Calculated properties

| Crystal | Space group | System | Method | Remark | Result |
|---|---|---|---|---|---|
| clean Si(001)-2×1 with rebonded SB steps | - | reaction SiH4(g) → SiH3* + H* (dissociative adsorption) at two neighbouring rebonded atoms at a step's foot (bare Si and bare Si), 4.73 nm² cell | RPBE//r2SCAN+rVV10 | not checked against measurements; the steps were kept buckled, though a level form with spins is lower in some methods | adsorption energy before reaction (negative if bound) 0.03 eV |
| gas-phase ion-pair formation e⁻ + Rh(MeCp)(C2H4)2 → Rh(C2H4)2⁺ + MeCp⁻ + e⁻ | - | - | r2SCAN-D4//ωB97X-D3(BJ) | not checked against measurements; a ground state's spin is unsure | thermodynamic threshold (T = 0 K) 8.70 eV |
| reaction Al(N(CH3)2)3* → Al(N(CH3)2)2* + N(CH3)2* on Al-terminated RuAl(100) | - | - | harmonic transition-state theory on r2SCAN+rVV10//rev-vdW-DF2 | the same calculation in rev-vdW-DF2 missed its lab check on barriers | log₁₀ of the forward rate constant kf (s⁻¹) at 200 °C 3.7; log₁₀ of the forward rate constant kf (s⁻¹) at 300 °C 5.4; log₁₀ of the forward rate constant kf (s⁻¹) at 400 °C 6.6; log10 of the reverse rate constant in s⁻¹ at 300 °C, per site at unit coverages 9.7; log10 of the reactive sticking probability at 300 °C 0.0 |
| gaseous BCl2(OtBu) | - | name: (tert-butoxy)dichloroborane | ωB97M-V//ωB97X-D3(BJ) | not checked against measurements; the ion is at best metastable | vertical electron detachment energy of the anion 1.20 eV |
| a-Si3N4 with 4.3 NH2/nm² and 4.3 NH/nm² | - | reaction N-H* + Ru(EtCp)2 → N-Ru(EtCp)* + EtCpH (Ru(EtCp)2 = bis(ethylcyclopentadienyl)ruthenium) at a full inhibitor layer of 1,2,4-triazole (bound by triazole + NH2* → C2H2N3* + NH3; 3.4 per nm²), less one molecule per cell,, surface cell area 1.16 nm² | optB88-vdW//r2SCAN+rVV10 | not checked against measurements; its edge-sharing tetrahedra may be unusually reactive; one patch of a glass that a learned potential made; the slab has a lower form | transition-state energy relative to the separated reactants 1.74 eV; activation barrier from the adsorbed state 3.10 eV; inhibitor-induced shift in transition-state energy (inhibited minus uninhibited surface, each at its best site) 0.44 eV; ΔE_rxn (separated reactants → adsorbed products) 0.80 eV; reaction energy between isolated reactants and isolated products 1.67 eV |
| clean Ru(0001) | - | (cyclopentadienyl)trimethoxohafnium adsorbed on a full inhibitor layer of (dimethylamino)trimethylsilane (bound by SiMe3(NMe2) → SiC5H14N* + ½ H2; 1.9 per nm²), less one molecule per cell,, surface cell area 1.57 nm² | r2SCAN+rVV10 | not checked against measurements | adsorption energy for molecular (undissociated) adsorption, negative if favorable -2.44 eV |
| ZnTe | F-43m, #216 | non-dissociated 60° dislocation, Burgers vector 1/2⟨110⟩, line along ⟨110⟩, glide plane (111), core structure: glide set, with a 5/7 ring and a single period, dipole array with cores 21 Å apart | HSE06 on r2SCAN geometries | the same calculation in r2SCAN missed its lab check; the cell has little or no gap, so it may not be converged; depends a little on where the elastic correction puts the line; the structures' cores lie at unlike spacings | relative core energy ΔE_core (vs the r2SCAN ground-state core, mean of Te and Zn cores) 0.084 eV/Å |
| a Ge dangling bond (backed by three Ge) near the interface of SiO2 on Ge(001) | - | 0.7 Å into the Ge from interface 1, total charge 0, reaction: Ge• + HF → Ge-F + H | DFT (r2SCAN) | one path at one site in one model; the released atom ends up bonded, not free; an end point may not be fully relaxed; not checked against measurements | IS energy referenced to the separated reactants, neutral dangling bond and gas-phase HF -0.26 eV; ETS relative to neutral DB + HF(g) 1.50 eV; energy of the final state with respect to the neutral dangling bond plus free HF 0.31 eV; ΔE(∞), reactants and products each at infinite separation 1.31 eV |
| gas-phase ion-pair formation e⁻ + NiPr2 → NiPr⁺ (rearranged) + iPr⁻ + e⁻ | - | parent molecule: diisopropylaminyl radical | PBE0-D3(BJ)//ωB97X-D3(BJ) | not checked against measurements | thermodynamic threshold (T = 0 K) 9.73 eV |
| a shorted capacitor of wurtzite GaN (0001) between RhAl(110) electrodes | - | 8 cation planes thick, CsCl-type RhAl strained to fit the film, abrupt single-domain model, planes counted from the interface that the polarization points away from | r2SCAN+rVV10 | not checked against measurements; the electrode is strained by up to 7.4% | polar cation–anion off-centring along the film normal in cation layer 7 0.65 Å; polar cation–anion off-centring along the film normal in cation layer 8 0.69 Å |
| rutile (001) TiO2/ZrO2 SL | - | 1 and 1 cation planes in turn, stress-free, space group Cmc21 | HSE06 on r2SCAN+rVV10 geometries | not checked against measurements | calculated Eg 4.21 eV |
| SiHCl2* dissociation to SiHCl* + Cl* over the hexagonal MoSi2(10-11) surface with Si termination | - | - | r2SCAN+rVV10//rev-vdW-DF2 | not checked against measurements | ΔEr (each adsorbed species calculated separately) -0.86 eV |
| interstitial H in amorphous Ga-Zn-O with an Ga/Zn atomic ratio of 1/5 | - | 150-atom supercell, sample 6 | HISS + transition-state theory with r2SCAN prefactors | a learned potential made the glass; the activation energy is too high, to judge by measurements | log10 of the defect diffusion coefficient in cm²/s for charge state +1 at 100 °C -21.9; log10 of the defect diffusion coefficient in cm²/s for charge state +1 at 200 °C -17.6; log10 of the defect diffusion coefficient in cm²/s for charge state +1 at 300 °C -14.8; log10 of the defect diffusion coefficient in cm²/s for charge state +1 at 400 °C -12.8 |
| amorphous In-Ga-Zn oxide (In:Ga:Zn = 2:2:1) | - | In atom (bonded to 5 O at 2.07 to 2.36 Å), defect-free, quenched sample 2 | LAK on r2SCAN geometries | such values missed their lab check, which had only other elements; a learned potential made the glass | indium-115 quadrupolar coupling C_Q 325 MHz |
| rearranged form of bare monoclinic HfO2(001) | - | recoil ejection of Hf from the surface, T = 0 K, cell area A = 1.06 nm², outward recoil ⊥ surface, Hf bound to 5 substrate O atoms, height −0.92 Å relative to the topmost atom | r2SCAN molecular dynamics | not checked against measurements; may be off, as the trajectory didn't conserve energy well; it probably has to squeeze past another atom; from the kinematics of one elastic head-on hit from behind, so not a sputtering threshold | minimum He ion energy needed to transfer the threshold recoil energy 168 eV; minimum Ne ion energy needed to transfer the threshold recoil energy 39.4 eV; minimum Ar ion energy needed to transfer the threshold recoil energy 24.1 eV; minimum Kr ion energy needed to transfer the threshold recoil energy 16.6 eV; minimum Xe ion energy needed to transfer the threshold recoil energy 14.7 eV; min. e-beam energy for threshold recoil 696 keV |
| monoclinic ZrO2 | - | Ga substituting for Zr, q = -1 | DFT (r2SCAN) | - | 2-atom average of the Zr net atomic charge (Bader) at 3.4 Å from the defect center 2.66 e; 3-atom average of the Zr net atomic charge (Bader) at 3.5 Å from the defect center 2.67 e; q_Bader(O) for one atom 3.6 Å from the defect center -1.30 e; q_Bader(O) for one atom 3.7 Å from the defect center -1.30 e; q_Bader(Zr) for one atom 3.7 Å from the defect center 2.66 e |
| single Y atom on freestanding monolayer 1H-MoS2 with one Mo and three adjacent S atoms removed from the upper face | - | - | rev-vdW-DF2 on r2SCAN+rVV10 geometries | the same calculation in r2SCAN+rVV10 missed its lab check | maximum binding energy over all sites, relative to the free atom (positive = bound) 6.54 eV; ETS (through-sheet penetration, free atom = 0) -5.81 eV; energy change from an adatom on the pristine sheet to the most stable site -4.01 eV; relative energy of the pass-through transition state (zero: adatom on pristine sheet) -3.27 eV |
| Cu | Fm-3m, #225 | Sn impurity on the (111) surface, close-packed, square-faceted A steps separated by 12.4 Å terraces on unreconstructed vicinal (557), one Sn for every 7.6 Å of step | RPBE on rescaled PBEsol geometries | not checked against measurements; sensitive to the k-mesh | energetic preference for the best step site over the best terrace site (positive for accumulation at steps) 0.16 eV; shift in step-edge energy per unit length for terrace-to-step transfer of tin -21 meV/Å; log10 of the step-to-terrace site occupancy ratio (most stable site of each, dilute Boltzmann estimate at 25 °C) 2.7; log10 of the step-to-terrace site occupancy ratio (most stable site of each, dilute Boltzmann estimate at 200 °C) 1.7; log10 of the step-to-terrace site occupancy ratio (most stable site of each, dilute Boltzmann estimate at 400 °C) 1.2 |
| zero-bias junction of FE Hf0.5Zr0.5O2(001) (Pca2_1) with Ti-terminated TiN(111) on both sides | - | 8 cation planes thick, ordered alloy, rock-salt TiN strained to fit the film, abrupt single-domain model, polarization counted from cubic fluorite, with 1 O added for each outermost cation at its top interface, polarized toward the top interface, planes counted from the interface that the polarization points away from | r2SCAN+rVV10 | not checked against measurements | layer-averaged cation Bader charge (cation layer 1) 2.18 e; layer-averaged cation Bader charge (cation layer 2) 2.67 e; layer-averaged cation Bader charge (cation layer 3) 2.67 e; layer-averaged cation Bader charge (cation layer 4) 2.67 e; layer-averaged cation Bader charge (cation layer 5) 2.67 e; layer-averaged cation Bader charge (cation layer 6) 2.67 e |
| gaseous SiFClI | - | name: chlorofluoroiodosilyl radical | ωB97X-D3(BJ) | - | r(Si-F) 1.596 Å; r(Si-Cl) 2.041 Å; r(Si-I) 2.414 Å; θ(Cl–Si–F) 107 degrees; θ(Cl–Si–I) 111 degrees; θ(F–Si–I) 109 degrees |
| amorphous-phase In2O3 | - | In atom (bonded to 5 O; to 6 O without the defect; 2.01 Å from the defect) at an O vacancy (charge 0; the missing O was bonded to 3 In; nearest metals In at 1.5 Å, In at 2.0 Å, In at 2.3 Å, In at 3.4 Å and In at 3.6 Å) | LAK on r2SCAN geometries | such values missed their lab check, which had only other elements; a learned potential made the glass; it may ionize in a larger cell | indium-115 quadrupolar coupling C_Q -179 MHz |
| monocation [Fe(C2H4NO2)(H2O)4]⁺ in water solution | - | octahedral, quintet, ligand bound by 1 amine N and 1 carboxyl O; ligand, in any protonation state: glycinate | B3LYP-D4/C-PCM with no outer waters | - | O–H bond length of the H with the most positive partial charge 0.971 Å; ZPE correction 436.4 kJ/mol; number of atoms directly bonded to the iron atom 6 |
| amorphous In-Ga-Zn oxide (In:Ga:Zn = 1:1:2) | - | Ga atom (bonded to 4 O; 3.14 Å from the defect) at an O vacancy (charge +2; the missing O was bonded to 1 Ga and 2 Zn; nearest metals Zn at 1.9 Å, Zn at 2.1 Å, Ga at 2.6 Å, Ga at 3.1 Å and Zn at 3.2 Å) | LAK on r2SCAN geometries | such values missed their lab check; a learned potential made the glass | ⁷¹Ga C_Q 16.1 MHz |
| substitutional P impurity at a lattice site 1.2 Å beneath the (110) surface of Rh | - | P shifts off the site during geometry optimization | rev-vdW-DF2 | - | vertical position of P above the clean surface's outermost atoms 0.33 Å; distance of P from the ideal lattice position 1.53 Å; nearest P–Rh separation 2.27 Å; QTAIM charge of P 0.17 e; maximum host-atom displacement 0.10 Å |
| bare Au(111) | - | ordered monolayer of the phosphonic acid C6H7O3P (R-PO(OH)2 → RPO3H* + ½ H2, R = phenyl) | r2SCAN+rVV10 on rev-vdW-DF2 geometries | not checked against measurements; without the herringbone reconstruction; a small difference, which magnifies errors | reaction energy per additional molecule as coverage goes from 3.43 to 3.92 nm⁻² (negative if favourable) -1.8 eV; reaction energy per additional molecule as coverage goes from 3.92 to 4.58 nm⁻² (negative if favourable) -1.9 eV |
| low-density amorphous InGaZnO4 (5.53 g/cm³) | - | Ga atom (bonded to 4 O at 1.77 to 1.92 Å), undefected host, quenched structure no. 2 | LAK on r2SCAN geometries | such values missed their lab check; a learned potential made the glass | ⁷¹Ga C_Q 21.2 MHz |
| amorphous In-Ga-Zn-O (In:Ga:Zn = 1:1:4) | - | Ga atom (bonded to 4 O; 3.45 Å from the defect) at interstitial H (charge -1; as H on metal; nearest metals Ga at 1.6 Å, Zn at 2.6 Å, Zn at 2.9 Å, Zn at 3.0 Å and Zn at 3.0 Å) | HSE06 on r2SCAN geometries | such values missed their lab check; a learned potential made the glass; usually not the lowest form at this charge | ⁷¹Ga C_Q -9.6 MHz |
| glassy phosphosilicate network of composition Si32P4O74 with 0.125 P atoms per Si | - | reaction Si-O + HCl → Si-Cl + H-O of one molecule with one Si-O bond, pre-reaction complex at one 1.63 Å bond chosen for a low-energy transition state, attacked Si bonded to 4 O, leaving O bonded to 2 Si, Si–O–Si angle 137° | r2SCAN+rVV10 | the glass is a bond-switching model | distance between the attacked Si and the leaving O 1.63 Å; distance of the molecule's chlorine atom from the attacked silicon atom 3.52 Å; distance of the transferred hydrogen atom from the molecule's chlorine atom 1.30 Å; interatomic distance between the departing O and the migrating H 4.05 Å |
| F-43m SiGe host with antimony incorporated at 3.7% of the silicon lattice positions (8.7×10²⁰ cm⁻³) | - | atomically ordered alloy, neutral dopants on a regular lattice, r2SCAN cell of the dopant-free crystal, SOC off | TASK on r2SCAN geometries | not checked against measurements | Fermi level position above the CBM (pristine host, same electron density, compensating jellium) 0.263 eV |
| a-SiCN:H (39 at.% H, Si36N22C28H54) | - | reaction Si-CH3 + H2 → Si-H + CH4 of one molecule with one Si-CH3 bond, one representative 1.87 Å Si–C bond, first shell of attacked Si: 2 N + 2 C, of leaving C: 3 H + 1 Si at 107°, 111° and 115° from the bond, values for the reacted structure | r2SCAN+rVV10 | the glass is a bond-switching model | partial charge of the attacked silicon from Bader analysis 2.87 e; Bader effective charge of the attacking H atom from the molecule -0.67 e |
| amorphous-phase Ga2O3 | - | O atom (bonded to 3 Ga; 3.15 Å from the defect) at an O vacancy (charge +2; the missing O was bonded to 3 Ga; nearest metals Ga at 2.6 Å, Ga at 2.8 Å, Ga at 2.8 Å, Ga at 3.0 Å and Ga at 3.2 Å) | HSE06 on r2SCAN geometries | such values missed their lab check; a learned potential made the glass | C_Q(¹⁷O) 6.04 MHz |
| amorphous ternary oxide containing gallium and zinc in a mole ratio of 2 to 1 | - | Ga atom (bonded to 4 O; 3.26 Å from the defect) at an O vacancy (charge +2; the missing O was bonded to 1 Ga and 2 Zn; nearest metals Ga at 1.9 Å, Zn at 2.9 Å, Ga at 2.9 Å, Zn at 3.0 Å and Zn at 3.1 Å) | LAK on r2SCAN geometries | such values missed their lab check; a learned potential made the glass; the sign means little, as η is near 1 | ⁷¹Ga C_Q -17.7 MHz |